{"compound": "Li2MgCdBiSb", "space_group": "Pmm2", "method": "PET-MAD-S 1.6 (machine-learned potential)", "remark": "without LO-TO splitting", "highest zone-center phonon [cm⁻¹]": 312}
{"compound": "nickel aluminum silicide NiAl4Si", "space_group": "P4/mmm", "method": "PET-OMat-S (machine-learned potential)", "volume [Å³ per atom]": 16.5}
{"compound": "ordered Sr0.5Ca0.5O", "space_group": "I4_1/amd", "method": "SOGGA11", "bulk modulus [GPa]": 75}
{"compound": "L12 HfPt3", "space_group": "Pm-3m", "method": "SCAN", "formation energy [eV per atom]": -1.27, "measured": "HfPt3 (P63/mmc): formation enthalpy -513 kJ/mol (298 K)"}
{"compound": "ordered Rb3Au2Br0.5Cl0.5", "space_group": "I4/mmm", "method": "r2SCAN+SOC", "volume [Å³ per atom]": 33.9}
{"compound": "Mg2SnGe2O8", "space_group": "C2/m", "method": "PBEsol+D3(BJ)", "mean electronic relative permittivity": 3.540, "long-wavelength refractive index (mean over directions)": 1.881}
{"compound": "Ir-Ag-Cu-Al compound IrAg2CuAl4", "space_group": "P3m1", "system": "ε_[11-20] = +0.8%, uniaxial", "method": "HSE06", "volume [Å³ per atom]": 15.9}
{"compound": "ZnSiN2", "space_group": "R3m", "system": "under 6 GPa", "method": "PBEsol", "lowest optical phonon at the zone centre (negative if imaginary) [cm⁻¹]": 160.8, "mean lattice thermal conductivity at 300 K [W/(m K)]": 65.23, "lattice thermal conductivity across the c axis at 300 K [W/(m K)]": 73.39, "lattice thermal conductivity along the c axis at 300 K [W/(m K)]": 48.90, "mean lattice thermal conductivity at 300 K with a single isotope of each element [W/(m K)]": 77.04}
{"compound": "T′-La2CuO4", "space_group": "I4/mmm", "system": "+1% biaxial strain in the (110) plane", "method": "HSE06", "lowest optical phonon at the zone centre (negative if imaginary) [cm⁻¹]": 114.6}
{"compound": "ordered Cs1.5Rb0.5CuP", "space_group": "Pm", "method": "r²SCAN", "volume [Å³ per atom]": 32.2}
{"compound": "ordered Cd0.75Hg0.25Te", "space_group": "R3m", "system": "under 2 GPa", "method": "Stillinger-Weber (force field)", "volume [Å³ per atom]": 32.5}
{"compound": "Ti3S2Se4", "space_group": "P3m1", "system": "+0.5% equibiaxial strain in (0001)", "method": "rVV10", "volume [Å³ per atom]": 21.7}
{"compound": "YSc5AlN7", "space_group": "R3m", "system": "-1% uniaxial strain along [1-100]", "method": "r²SCAN", "theoretical band gap [eV]": 0.41}
{"compound": "Ta2PtPd", "space_group": "Cmmm", "system": "+1.5% biaxial strain in the (001) plane, other dimensions held", "method": "PBEsol", "remark": "doubtful", "energy relative to the unstrained cell [meV/atom]": 12.89}
{"compound": "MgCN2", "space_group": "I-42d", "method": "PET-OMat-S (machine-learned potential)", "energy relative to the P63/mmc structure [meV/atom]": 67.22}
{"compound": "ordered Sr2Si0.5Ge0.5O4", "space_group": "F222", "method": "HSE06", "lattice constant a [Å]": 6.502, "lattice constant b [Å]": 10.36, "lattice constant c [Å]": 12.98, "density [g/cm³]": 4.402, "mean distance to the nearest neighbour [Å]": 1.924, "mean distance from Sr to its 6 nearest neighbours [Å]": 2.537}
{"compound": "AgSbSn", "space_group": "Pmc2_1", "method": "r2SCAN+D3(BJ)", "remark": "doubtful: it includes the strain energy of another functional's geometry", "formation energy [eV per atom]": 0.12}
{"compound": "Al2InBNP3", "space_group": "Cm", "method": "MACE-MPA-0 (machine-learned potential)", "volume [Å³ per atom]": 17.1}
{"compound": "lithium titanium rhodium silicide LiTiRhSi", "space_group": "F-43m", "method": "LDA (VWN)", "remark": "doubtful", "hole mass (harmonic mean over directions) [m_e]": 1.117}
{"compound": "ordered Mg0.75Zn0.25O", "space_group": "Pmmm", "system": "-3% strain along the [010] axis, no transverse cell relaxation", "method": "LDA", "energy relative to the unstrained cell [meV/atom]": 9.648, "uniaxial stress, positive in tension [GPa]": -11.55}
{"compound": "B2 LuZn", "method": "LDA+SOC", "formation energy [eV per atom]": -0.33}
{"compound": "zinc-blende MgSe", "space_group": "F-43m", "system": "+2.4% biaxial strain in the (111) plane", "method": "r2SCAN+D3(BJ)", "remark": "without LO-TO splitting", "highest zone-center phonon [cm⁻¹]": 269}
{"compound": "copper niobium antimonide CuNb2Sb3", "space_group": "P-4m2", "system": "ε_[001] = +1.5%, uniaxial", "method": "PBEsol", "theoretical band gap [eV]": 0.00}
{"compound": "Ba2Zn3", "space_group": "R-3m", "method": "r²SCAN", "volume [Å³ per atom]": 33.4}
{"compound": "ordered Ga1.5Al0.5NP", "space_group": "P3m1", "method": "vdW-DF-C09", "density of states within about 0.2 eV of the Fermi level [states/eV per atom]": 0.091}
{"compound": "hexagonal BaBr2", "space_group": "P-62m", "system": "+3% strain along the [1-100] axis, no transverse cell relaxation", "method": "LDA", "energy relative to the unstrained cell [meV/atom]": 4.630, "uniaxial stress, positive in tension [GPa]": 1.561}
{"compound": "As2S3", "space_group": "Pnma", "method": "r2SCAN+D3(BJ)", "lattice constant a [Å]": 11.19, "lattice constant b [Å]": 3.533, "lattice constant c [Å]": 11.07, "density [g/cm³]": 3.733, "mean distance to the nearest neighbour [Å]": 2.279, "mean distance from As to its 3 nearest neighbours [Å]": 2.378, "measured": "As2S3 (auripigment (orpiment), P21/c): density 3.49 g/cm³"}
{"compound": "NbCu", "space_group": "P4/mmm", "method": "HISS", "density of states within about 0.2 eV of the Fermi level [states/eV per atom]": 0.678, "mean Fermi velocity [10⁵ m/s]": 5.587}
{"compound": "Ba-Pt-Au compound BaPt4Au", "space_group": "P-6m2", "method": "HSE06", "bulk modulus [GPa]": 147}
{"compound": "Zr-Pd-Zn compound ZrPd2Zn", "space_group": "I4/mmm", "method": "r²SCAN", "phonon-limited resistivity at 300 K [μΩ cm]": 35.4}
{"compound": "Rh-Cd compound RhCd2", "space_group": "P4/mmm", "method": "r²SCAN", "density of states within about 0.4 eV of the Fermi level [states/eV per atom]": 0.340, "highest zone-centre vibration of the computed cell [cm⁻¹]": 228.7}
{"compound": "Ga2BP3", "space_group": "P3m1", "system": "-2.25% (0001) biaxial strain, out-of-plane dimension fixed", "method": "MS2", "energy relative to the unstrained cell [meV/atom]": 14.39, "mean in-plane stress, positive in tension [GPa]": -6.020}